Simulation summary

| formula | space group | method | atomic volume [Å^3/atom] |
|---|---|---|---|
| TlBa2I5 | I4/mcm | r²SCAN+rVV10 | 41.5 |